Calculated properties

## B11 AuTi (space group P4/nmm)
RPBE + Boltzmann transport with electron-phonon scattering results
remark: the same calculation in r2SCAN missed its lab check
phonon-limited electrical resistivity along a at 295 K: 13.8 μΩ·cm
ρph along the c axis at 295 K: 33.8 μΩ·cm
phonon-limited resistivity 3/Tr(σ) at 295 K: 17.1 μΩ·cm
electron mean free path λ at 295 K, from the ρλ product and the phonon-limited resistivity: 8.44 nm

## CH₃C(CH)OH(ads) → CH₃C(C)OH(ads) + H(ads) on the Rh(211) surface
harmonic transition-state theory on RPBE//rev-vdW-DF2 results
log10 of the forward rate constant in s⁻¹ at 200 °C: 8.0
log10 of the forward rate constant in s⁻¹ at 300 °C: 8.9
log10 of the forward rate constant in s⁻¹ at 400 °C: 9.5
log10 of the reverse rate constant in s⁻¹ at 300 °C, per site at unit coverages: 7.9

## FeSi-type RuSi, phosphorus at the silicon position (P_Si)
r2SCAN with HSE06 band edges results
remark: a further charge may be stable; this method missed its lab check
highest stable charge state: 1 e
lowest charge state that is stable: 0.00 e

## beta-Si3N4 (space group P63/m), Se on N's site, on the N site with 3 Si neighbours at a mean 1.74 Å, net spin 0 μB at charge +1 and 1 μB at charge 0, in a metastable form at charge 0
HSE06 + one-dimensional multiphonon theory results
remark: one charge is never the lowest (negative U); from an extrapolated curve; near or past the s-wave limit, so it only shows fast capture; such values missed their lab check badly, and real capture can be far faster
direct NMP electron capture cross section, 300 K, charge state +1: 1.8e-12 cm²
direct NMP electron capture cross section, 150 K, charge state +1: 3.9e-12 cm²
direct NMP electron capture cross section, 450 K, charge state +1: 1.1e-12 cm²
nonradiative electron capture coefficient at room temperature, direct multiphonon emission, for a center initially in charge state +1: 2.5e-05 cm³/s
apparent activation energy for thermally activated electron capture, from σn(T) near 300 K, capture at charge +1: -0.03 eV

## a Ga dangling bond (backed by three N) near the interface of SiO2 on the polar faces of GaN, 0.7 Å into the GaN from interface 1, the Ga face, (0001), of GaN against SiO2, total charge 0, reaction: Ga• + H2O → Ga-OH + H
r2SCAN+rVV10 results
remark: one path at one site in one model; the released atom ends up bonded, not free; more than one step, with one saddle converged; not checked against measurements
ΔETS vs. DB⁰ + H₂O(g): -0.02 eV

## gas-phase reaction AlMe2(NHMe) → AlMe2 + NHMe
PBE0-D3(BJ) results
Al-N bond length to the leaving ligand in the reactant: 1.776 Å
summed Wiberg-Mayer bond order to the departing ligand: 0.95
relaxed force constant of the dissociating bond: 377 N/m
Bader fragment charge of the leaving ligand before dissociation: -0.81 e
ΔE_elec for dissociation into unrelaxed fragments: 423 kJ/mol

## the gas-phase dissociation WH2F4⁺ (rearranged) → WHF4 + H⁺
ωB97M-V//ωB97X-D3(BJ) results
remark: not checked against measurements
dissociation energy (T = 0 K): 6.71 eV

## clean 2×1-reconstructed Si(001) surface with one As impurity just beneath the reaction site, reaction GeH4(g) → GeH3* + H* (dissociative adsorption) at the two atoms of one dimer (bare Si and bare Si), 2.36 nm² simulation cell
rev-vdW-DF2//r2SCAN+rVV10 results
remark: not checked against measurements
E_ads of the unreacted molecule (negative = bound): -0.40 eV
energy of reaction, from isolated reactants to product: -2.00 eV

## clean (0001) surface of ruthenium, reaction MoCl5 → MoCl4* + Cl* at a full inhibitor layer of 3-hexyne (bound by hexyne → C6H9* + ½ H2; 3.2 per nm²), 1.57 nm² periodic slab model
rev-vdW-DF2//r2SCAN+rVV10 results
remark: not checked against measurements; an unconfirmed saddle
ETS − E(separated reactants): -0.55 eV
transition-state destabilization by the inhibitor (positive if raised), inhibited minus uninhibited surface at their respective best sites: 4.53 eV

## dissociative ionization of gaseous BBrI into BI + Br⁺ + 2 e⁻ by electron impact
PBE0-D3(BJ)//ωB97X-D3(BJ) results
remark: not checked against measurements
thermochemical threshold Eth(0 K): 15.00 eV

## gas-phase dissociative ionization e⁻ + GeCl3(Me-amd) → GeCl2(Me-amd)⁺ + Cl + 2 e⁻, Me-amd: N,N'-dimethylacetamidinato
r2SCAN-D4//ωB97X-D3(BJ) results
remark: not checked against measurements
thermochemical threshold Eth(0 K): 9.63 eV

## α-cristobalite SiO2(101) with 4.9 single silanols per nm², reaction O-Si(SiCl3)Cl2* + H2O + H2O → O-Si(SiCl3)Cl(OH)* + HCl + H2O (co-reactant's ligand exchange; following O-H* + Si2Cl6 → O-Si(SiCl3)Cl2* + HCl; the grafted Si is bonded to one O of the surface; SiCl3 = trichlorosilyl), 1.63 nm² cell
rev-vdW-DF2//r2SCAN+rVV10 results
remark: not checked against measurements
adsorption energy of both molecules together, before reaction, negative if bound: -1.12 eV
reaction energy from separated reactants to separated products: 0.07 eV
ΔE_rxn from the separated reactants to the separated products, at the most favourable site found: -0.26 eV
reaction energy to the adsorbed product state, referenced to the separated reactants, before desorption: -0.68 eV
total desorption energy for the two gaseous byproducts: 0.74 eV

## H⁻ production by DEA to gas-phase CH₂ClI with CHClI as the neutral fragment
B2GP-PLYP-D3(BJ)//ωB97X-D3(BJ) results
remark: not checked against measurements
thermochemical threshold Eth(0 K): 3.49 eV

## Si, substitutional sulfur (S_Si), μ_tot(q = +1) = 1 μB, μ_tot(q = 0) = 0 μB
DFT-r2SCAN results
remark: from an extrapolated curve; such barriers missed their lab check, and real ones can be far lower
classical activation energy for electron capture at charge +1, from the CC diagram: 0.73 eV

## pristine molybdenum (110) substrate, C atom (bonded to 2 H, N and C; one of 2 alike) of intact adsorbed SiMe3(NEt2), adsorbate coverage of 0.89 per nm²
RPBE ΔSCF on r2SCAN+rVV10 geometries results
remark: its lab check passed, but had no case like this
C 1s XPS peak position on a Fermi-referenced binding-energy scale calibrated with one measured line: 285.97 eV

## the reaction cyclo[CH(SiI)CHCHCHCH]* → cyclo[CH(Si)CHCHCHCH]* + I* on Si-terminated C54-TiSi2(111)
harmonic transition-state theory on r2SCAN+rVV10//rev-vdW-DF2 results
remark: the same calculation in rev-vdW-DF2 missed its lab check on barriers; no saddle, as the path falls straight to the products
log10 of the forward rate constant in s⁻¹ at 200 °C: 8.0
log10 of the forward rate constant in s⁻¹ at 300 °C: 8.5
log10 of the forward rate constant in s⁻¹ at 400 °C: 8.7
log10 of the reverse rate constant in s⁻¹ at 300 °C, per site at unit coverages: 8.6

## nickel silicide (Ni₂Si) (space group Pnma), (001) facet, outer planes as cut: Ni/Si/Ni/Ni at depths of 0.0/0.6/1.0/1.9 Å, axes: 5.0 × 3.7 × 7.0 Å
rev-vdW-DF2 results
remark: not checked against measurements
work function φ: 4.92 eV
experiment: Ni2Si (Pnma): work function 4.94 eV

## CuAu-I ordered In₀.₅Ga₀.₅As, silicon–hydrogen complex (Si_In–Hᵢ), chemically ordered alloy, most stable configuration at every charge state
DD-r2SCAN results
remark: not checked against measurements
Ω_rel at q = 0: -11.7 Å³
rate of change of formation energy with (001) in-plane biaxial tensile strain at charge 0: 45 meV/%
minimum strain derivative of the defect formation energy over orientations, uniaxial tension along [100] of the tetragonal cell, charge state 0: 18 meV/%
strain coefficient of the formation energy (tension positive) for uniaxial loading along [100] of the tetragonal cell with free lateral relaxation, most positive over orientations, charge 0: 26 meV/%

## bare (-111) surface of monoclinic HfO₂, etch step PF3(g) → F (on 1 Hf) + PF2 (on 2 Hf and 1 O) (PF3 breaking its P-F bond), in-plane supercell area: 1.31 nm2
r2SCAN+rVV10 results
ZPE correction to the reaction energy (separated reactants → product): 0.03 eV

## amorphous indium gallium zinc oxide with an atomic ratio of In:Ga:Zn = 1:1:2, O atom (bonded to 1 In, 1 Ga and 2 Zn; 3.90 Å from the defect) at an O vacancy holding one H (charge -1; as H on metal; the missing O was bonded to 1 Ga and 2 Zn; nearest metals Zn at 1.6 Å, Zn at 1.9 Å, Ga at 2.0 Å, Zn at 2.9 Å and Ga at 3.3 Å)
LAK on r2SCAN geometries results
remark: such values missed their lab check; a learned potential made the glass; it may ionize in a larger cell; metals trap two of the electrons, and in HSE06 such forms are almost never as stable as charge +1
¹⁷O quadrupole coupling C_Q (eQV_zz/h): 2.53 MHz

## amorphous indium gallium zinc oxide with an atomic ratio of In:Ga:Zn = 10:1:1, In atom (bonded to 5 O at 2.00 to 2.24 Å), defect-free quenched configuration #1
r2SCAN with semicore states results
remark: such values missed their lab check, which had only other elements; a learned potential made the glass
¹¹⁵In NQCC (C_Q): 224 MHz

## the 180° domain wall on (010) in polar orthorhombic (Pca21) ZrO2, with the tetragonal pattern reversed and the polar layers in register, which is locally Pbca, at +1% biaxial strain across the polar axis
r2SCAN+rVV10 results
remark: not checked against measurements
theoretical bandgap (of a single domain, on the supercell's k-mesh): 4.40 eV
theoretical bandgap (with the walls, on the supercell's k-mesh): 4.30 eV
valence-band edge shift with respect to the single domain: -0.01 eV
conduction band minimum relative to that of a single domain: -0.12 eV

## CHNH2 adsorbed on Ni/Si-terminated NiSi(111)
rev-vdW-DF2 results
remark: this method missed its lab check
E_f [CH₄(g)/NH₃(g)/H₂(g) reference]: 0.41 eV

## LaPd₅ intermetallic (space group P6/mmm), at the r2SCAN equilibrium geometry
DFT-HSE06 results
ballistic-limit conductance per cross-sectional area, current crossing the (0001) plane: 0.622 ×10¹⁵ S/m²
ballistic-limit conductance per cross-sectional area, current crossing the (10-10) plane: 0.514 ×10¹⁵ S/m²
ballistic-limit conductance per cross-sectional area, current crossing the (11-20) plane: 0.523 ×10¹⁵ S/m²
ballistic-limit conductance per cross-sectional area, current crossing the (10-11) plane: 0.638 ×10¹⁵ S/m²

## amorphous Al₂O₃ with 7.2 OH per 100 Å² of surface, reaction MoCl5 → MoCl4* + Cl* (with one of the surface's O pulled off it and onto the Mo in the product's settled form, so that the unit has no bond to the surface), 1.11 nm² periodic slab model
rev-vdW-DF2//r2SCAN+rVV10 results
remark: not checked against measurements; one patch of a glass that a learned potential made; other bonds change too; the slab has a lower form
ΔE_rxn (separated reactants → adsorbed products, surface annealed): -2.60 eV

## clean (111) surface of copper, reaction RuCp2 → C10H9Ru* + H* (by C-H scission; RuCp2 = bis(cyclopentadienyl)ruthenium) at a full inhibitor layer of ethanol (bound by EtOH → C2H5O* + ½ H2; 4.7 per nm²), 1.48 nm² periodic slab model
r2SCAN+rVV10 results
remark: not checked against measurements; an unconfirmed saddle; the inhibitors move aside, over an unknown barrier
ETS − E(separated reactants): 1.11 eV
activation energy Ea referenced to the adsorbed state: 1.66 eV
transition-state destabilization by the inhibitor (positive if raised), inhibited minus uninhibited surface at their respective best sites: 0.89 eV

## gas-phase reaction Si(NCO)(OMe)3 → Si(OMe)3 + NCO
a collision-limit estimate on ωB97M(2)//PBE0-D3(BJ) results
remark: not checked against measurements
upper-limit estimate of log10(k∞ / s⁻¹) at T = 200 °C: -41.3
upper-limit estimate of log10(k∞ / s⁻¹) at T = 300 °C: -30.8
upper-limit estimate of log10(k∞ / s⁻¹) at T = 400 °C: -23.5

## the reaction Ti(N(CH3)2)2Cl2* + AlH2* → Ti(N(CH3)2)2Cl* + AlH2Cl* on Al-terminated Al3Ti(110)
harmonic transition-state theory on r2SCAN+rVV10//rev-vdW-DF2 results
remark: the same calculation in rev-vdW-DF2 missed its lab check on barriers
log10 of the forward rate coefficient in s⁻¹ per surface site at 200 °C, for unit coverages of the reactants: 7.5
log10 of the forward rate coefficient in s⁻¹ per surface site at 300 °C, for unit coverages of the reactants: 8.4
log10 of the forward rate coefficient in s⁻¹ per surface site at 400 °C, for unit coverages of the reactants: 9.1
log10 of the reverse rate constant in s⁻¹ at 300 °C, per site at unit coverages: 5.2

## SrAu₅ intermetallic (space group P6/mmm)
DFT-HSE06 results
remark: not checked against measurements
ρλ along the a axis at constant λ: 17.2 ×10⁻¹⁶ Ω m²
ρ₀λ product along c (constant mean free path approximation): 8.87 ×10⁻¹⁶ Ω m²
product of bulk resistivity and electron mean free path, averaged over current directions, with constant mean free path: 13.1 ×10⁻¹⁶ Ω m²

## 8-layer stack of BN in Ab Bc Ca Ab Bc Ca Ab Bc stacking, atomic planes listed from the bottom, A/B/C for anions and a/b/c for cations
r2SCAN+rVV10 results
van der Waals gap between the facing atomic planes of layers 7 and 8 from the bottom: 3.277 Å

## wurtzite-type Al₀.₇₅Sc₀.₂₅N doped with zinc on 2.08% of the cation sites and oxygen on 2.08% of the anion sites, unstressed, disorder represented by a single Al₃₅Sc₁₂ZnN₄₇O quasirandom cell
r2SCAN+rVV10 results
density (ρ): 3.421 g/cm3
effective polar phonon frequency for E ⊥ c: 619 cm-1
effective polar phonon frequency (∥ c): 514 cm-1

## amorphous In-Ga-Zn oxide (In:Ga:Zn = 2:2:1), Ga atom (bonded to 4 O at 1.83 to 1.91 Å), defect-free, quenched sample 1
DFT-r2SCAN results
remark: such values missed their lab check; a learned potential made the glass
C_Q(⁷¹Ga): 15.6 MHz
quadrupole asymmetry parameter η: 0.28